First-principles data

According to r2SCAN, a Ga atom (bonded to 4 O; 3.14 Å from the defect) at an O vacancy with one H 4.1 Å away (charge +1; as H on metal; the missing O was bonded to 3 Ga; the metals nearest to the vacant site are Ga at 2.2 Å, Ga at 2.6 Å, Ga at 2.9 Å, Ga at 3.1 Å and Ga at 3.1 Å) in amorphous In-Ga-O with In:Ga = 1:5 (remark: not checked against measurements; a learned potential made the glass; without the cell's charged background, about 0.2 eV higher per unit of positive charge; with the core hole its sign may differ) has a Ga 1s XPS binding energy shift (initial-state approximation) referenced to the mean of all Ga sites in the defect-free film of 0.96 eV and a Ga 1s binding energy shift in the initial-state approximation, relative to the same atom without the defect of 0.41 eV.

At the r2SCAN level, a Ga atom (bonded to 4 O; 3.13 Å from the defect) at interstitial H (charge -1; as H on metal; nearest metals Zn at 1.7 Å, Zn at 1.7 Å, Zn at 2.6 Å, Ga at 2.7 Å and Zn at 2.7 Å) in amorphous Ga-Zn-O with Ga:Zn = 1:2 (remark: not checked against measurements; a learned potential made the glass; usually not the lowest form at this charge; without the cell's charged background, about 0.2 eV higher per unit of positive charge; with the core hole its sign may differ) shows a Ga 1s XPS binding energy shift (initial-state approximation) referenced to the mean of all Ga sites in the defect-free film of 0.36 eV and a Ga 1s binding energy shift in the initial-state approximation, relative to the same atom without the defect of -0.12 eV.

At the r2SCAN level, a Ga atom (bonded to 4 O; 3.70 Å from the defect) at an O vacancy holding two H (charge 0; as two H on metals; the missing O was bonded to 1 In and 2 Ga; nearest metals Ga at 1.8 Å, In at 2.2 Å, Ga at 2.4 Å, Ga at 3.4 Å and Ga at 3.8 Å) in non-crystalline In–Ga–Zn oxide with [In]:[Ga]:[Zn] = 2:3:1 (remark: not checked against measurements; a learned potential made the glass; with the core hole its sign may differ) shows a Ga 1s XPS binding energy shift (initial-state approximation) referenced to the mean of all Ga sites in the defect-free film of -0.05 eV and a Ga 1s binding energy shift in the initial-state approximation, relative to the same atom without the defect of -0.09 eV.

At the r2SCAN level, a Ga atom (bonded to 4 O; 2.40 Å from the defect) at interstitial H (charge +1; as a hydroxyl; nearest metals Ga at 2.4 Å, Zn at 2.5 Å, Ga at 3.0 Å, Ga at 3.1 Å and Ga at 3.2 Å) in amorphous Ga-Zn-O with Ga:Zn = 5:1 (remark: not checked against measurements; a learned potential made the glass; without the cell's charged background, about 0.2 eV higher per unit of positive charge; with the core hole its sign may differ) shows a Ga 1s XPS binding energy shift (initial-state approximation) referenced to the mean of all Ga sites in the defect-free film of 0.10 eV and a Ga 1s binding energy shift in the initial-state approximation, relative to the same atom without the defect of 0.50 eV.

According to r2SCAN, a Ga atom (bonded to 4 O; 3.43 Å from the defect) at interstitial H (charge -1; as H on metal; nearest metals Ga at 1.5 Å, Zn at 2.3 Å, Ga at 3.1 Å, Ga at 3.2 Å and Ga at 3.2 Å) in amorphous In-Ga-Zn oxide (In:Ga:Zn = 1:2:1) (remark: not checked against measurements; a learned potential made the glass; usually not the lowest form at this charge; without the cell's charged background, about 0.2 eV higher per unit of positive charge; with the core hole its sign may differ) has a Ga 1s XPS binding energy shift (initial-state approximation) referenced to the mean of all Ga sites in the defect-free film of -0.03 eV and a Ga 1s binding energy shift in the initial-state approximation, relative to the same atom without the defect of 0.17 eV.

At the r2SCAN level, a Ga atom (bonded to 5 O; 3.73 Å from the defect) at an O vacancy (charge +2; the missing O was bonded to 3 Ga; nearest metals Ga at 2.4 Å, Ga at 2.5 Å, Ga at 2.7 Å, Ga at 3.1 Å and Ga at 3.7 Å) in amorphous Ga₂O₃ (remark: not checked against measurements; a learned potential made the glass; includes a lasting rearrangement of the glass; without the cell's charged background, about 0.2 eV higher per unit of positive charge; with the core hole its sign may differ) shows a Ga 1s XPS binding energy shift (initial-state approximation) referenced to the mean of all Ga sites in the defect-free film of 0.45 eV and a Ga 1s binding energy shift in the initial-state approximation, relative to the same atom without the defect of 0.28 eV.

At the r2SCAN level, a Ga atom (bonded to 5 O; 3.02 Å from the defect) at an O vacancy holding one H (charge -1; as H on metal; the missing O was bonded to 3 In and 1 Zn; nearest metals In at 2.1 Å, Zn at 2.3 Å, In at 2.4 Å, In at 2.4 Å and In at 3.1 Å) in non-crystalline In–Ga–Zn oxide with [In]:[Ga]:[Zn] = 1:3:6 (remark: not checked against measurements; a learned potential made the glass; it may ionize in a larger cell; metals trap two of the electrons, and in HSE06 such forms are almost never as stable as charge +1; without the cell's charged background, about 0.2 eV higher per unit of positive charge; with the core hole its sign may differ) shows a Ga 1s XPS binding energy shift (initial-state approximation) referenced to the mean of all Ga sites in the defect-free film of -0.31 eV and a Ga 1s binding energy shift in the initial-state approximation, relative to the same atom without the defect of -0.17 eV.

At the r2SCAN level, a Ga atom (bonded to 4 O; 3.52 Å from the defect) at interstitial H (charge -1; as a hydroxyl; nearest metals Ga at 2.4 Å, In at 2.5 Å, In at 2.7 Å, In at 2.9 Å and In at 3.0 Å) in amorphous In-Ga-O with In:Ga = 2:1 (remark: not checked against measurements; a learned potential made the glass; the structure isn't a minimum in HSE06; it may ionize in a larger cell; metals trap two of the electrons, and in HSE06 such forms are almost never as stable as charge +1; without the cell's charged background, about 0.2 eV higher per unit of positive charge; with the core hole its sign may differ) shows a Ga 1s XPS binding energy shift (initial-state approximation) referenced to the mean of all Ga sites in the defect-free film of -0.23 eV and a Ga 1s binding energy shift in the initial-state approximation, relative to the same atom without the defect of -0.25 eV.

At the r2SCAN level, a Ga atom (bonded to 4 O; 3.78 Å from the defect) at interstitial H (charge -1; as H on metal; nearest metals Zn at 1.6 Å, Ga at 1.9 Å, Ga at 2.7 Å, Zn at 2.7 Å and Zn at 3.6 Å) in non-crystalline In–Ga–Zn oxide with [In]:[Ga]:[Zn] = 1:3:2 (remark: not checked against measurements; a learned potential made the glass; usually not the lowest form at this charge; without the cell's charged background, about 0.2 eV higher per unit of positive charge; with the core hole its sign may differ) shows a Ga 1s XPS binding energy shift (initial-state approximation) referenced to the mean of all Ga sites in the defect-free film of -0.31 eV and a Ga 1s binding energy shift in the initial-state approximation, relative to the same atom without the defect of -0.07 eV.

According to r2SCAN, a Ga atom (neighbours O at 1.82, 1.83 and 1.93 Å; H at 1.63 Å; nearest metal Ga at 3.05 Å; 1.63 Å from the defect) at an O vacancy holding one H (charge +1; as H on metal; the missing O was bonded to 1 Ga and 2 Zn; nearest metals Ga at 1.7 Å, Zn at 2.0 Å, Zn at 2.2 Å, Zn at 2.9 Å and Zn at 3.8 Å) in amorphous Ga-Zn-O with Ga:Zn = 1:1 (remark: not checked against measurements; a learned potential made the glass; without the cell's charged background, about 0.2 eV higher per unit of positive charge; with the core hole its sign may differ) has a Ga 1s XPS binding energy shift (initial-state approximation) referenced to the mean of all Ga sites in the defect-free film of 0.65 eV and a Ga 1s binding energy shift in the initial-state approximation, relative to the same atom without the defect of 0.90 eV.

According to r2SCAN, a Ga atom (bonded to 5 O; to 6 O without the defect; 3.64 Å from the defect) at an O vacancy holding one H (charge -1; as H on metal; the missing O was bonded to 1 Ga and 3 Zn; nearest metals Zn at 1.6 Å, Zn at 1.8 Å, Ga at 1.9 Å, Zn at 2.0 Å and In at 3.4 Å) in amorphous InGaZnO₄ (remark: not checked against measurements; a learned potential made the glass; metals trap two of the electrons, and in HSE06 such forms are almost never as stable as charge +1; without the cell's charged background, about 0.2 eV higher per unit of positive charge; with the core hole its sign may differ) has a Ga 1s XPS binding energy shift (initial-state approximation) referenced to the mean of all Ga sites in the defect-free film of 0.08 eV and a Ga 1s binding energy shift in the initial-state approximation, relative to the same atom without the defect of 0.06 eV.

At the r2SCAN level, a Ga atom (bonded to 4 O; 3.18 Å from the defect) at an O vacancy holding one H (charge -1; as H on metal; the missing O was bonded to 1 In and 2 Ga; nearest metals Ga at 1.6 Å, In at 1.7 Å, Ga at 2.1 Å, Ga at 3.2 Å and Ga at 3.8 Å) in amorphous In-Ga-O with In:Ga = 1:2 (remark: not checked against measurements; a learned potential made the glass; metals trap two of the electrons, and in HSE06 such forms are almost never as stable as charge +1; without the cell's charged background, about 0.2 eV higher per unit of positive charge; with the core hole its sign may differ) shows a Ga 1s XPS binding energy shift (initial-state approximation) referenced to the mean of all Ga sites in the defect-free film of -0.06 eV and a Ga 1s binding energy shift in the initial-state approximation, relative to the same atom without the defect of -0.26 eV.

At the r2SCAN level, a Ga atom (bonded to 5 O; to 4 O without the defect; 3.71 Å from the defect) at an O vacancy holding two H (charge +2; as one H on metal and a hydroxyl; the missing O was bonded to 2 Ga and 1 Zn; nearest metals Ga at 1.8 Å, Ga at 1.9 Å, Zn at 2.6 Å, Ga at 2.9 Å and Ga at 3.7 Å) in non-crystalline In–Ga–Zn oxide with [In]:[Ga]:[Zn] = 1:4:1 (remark: not checked against measurements; a learned potential made the glass; without the cell's charged background, about 0.2 eV higher per unit of positive charge; with the core hole its sign may differ) shows a Ga 1s XPS binding energy shift (initial-state approximation) referenced to the mean of all Ga sites in the defect-free film of 0.54 eV and a Ga 1s binding energy shift in the initial-state approximation, relative to the same atom without the defect of 0.26 eV.

According to r2SCAN, a Ga atom (bonded to 4 O; 3.11 Å from the defect) at an O vacancy with one H 3.0 Å away (charge -1; as H on metal; the missing O was bonded to 1 In and 2 Zn; the metals nearest to the vacant site are In at 1.5 Å, Zn at 1.7 Å, Zn at 2.6 Å, Ga at 3.1 Å and Zn at 3.1 Å) in non-crystalline In–Ga–Zn oxide with [In]:[Ga]:[Zn] = 1:1:4 (remark: not checked against measurements; a learned potential made the glass; metals trap two of the electrons, and in HSE06 such forms are almost never as stable as charge +1; without the cell's charged background, about 0.2 eV higher per unit of positive charge; with the core hole its sign may differ) has a Ga 1s XPS binding energy shift (initial-state approximation) referenced to the mean of all Ga sites in the defect-free film of 0.19 eV and a Ga 1s binding energy shift in the initial-state approximation, relative to the same atom without the defect of 0.10 eV.

At the r2SCAN level, a Ga atom (neighbours O at 1.81, 1.88, 2.14 and 2.14 Å; H at 1.65 Å; nearest metal Zn at 2.94 Å; 1.65 Å from the defect) at an O vacancy holding one H (charge +1; as H on metal; the missing O was bonded to 2 In, 1 Ga and 1 Zn; nearest metals Ga at 1.7 Å, In at 2.2 Å, In at 2.5 Å, Zn at 2.5 Å and Ga at 3.2 Å) in non-crystalline In–Ga–Zn oxide with [In]:[Ga]:[Zn] = 2:1:3 (remark: not checked against measurements; a learned potential made the glass; without the cell's charged background, about 0.2 eV higher per unit of positive charge; with the core hole its sign may differ) shows a Ga 1s XPS binding energy shift (initial-state approximation) referenced to the mean of all Ga sites in the defect-free film of 0.43 eV and a Ga 1s binding energy shift in the initial-state approximation, relative to the same atom without the defect of 0.39 eV.

According to r2SCAN, a Ga atom (bonded to 4 O; 3.64 Å from the defect) at interstitial H (charge +1; as a hydroxyl; nearest metals Ga at 2.3 Å, Zn at 2.4 Å, Ga at 2.5 Å, Ga at 2.5 Å and Zn at 2.6 Å) in amorphous Ga-Zn-O with Ga:Zn = 2:1 (remark: not checked against measurements; a learned potential made the glass; without the cell's charged background, about 0.2 eV higher per unit of positive charge; with the core hole its sign may differ) has a Ga 1s XPS binding energy shift (initial-state approximation) referenced to the mean of all Ga sites in the defect-free film of 0.16 eV and a Ga 1s binding energy shift in the initial-state approximation, relative to the same atom without the defect of 0.03 eV.